Simulation summary

| Crystal | Case | Theory | W height above the topmost atoms of the clean surface [Å] | W displacement from the ideal lattice site [Å] | Shortest W–Ti distance [Å] | Shortest W–Si distance [Å] | Atoms-in-molecules (AIM) charge of tungsten [e] | Largest atomic displacement in the host lattice [Å] |
|---|---|---|---|---|---|---|---|---|
| W in place of one Si atom in the top plane of the Si/Ti-terminated C54-TiSi2(131) surface | axes a < b < c | rev-vdW-DF2 | -0.20 | 0.24 | 2.53 | 2.62 | -0.37 | 0.16 |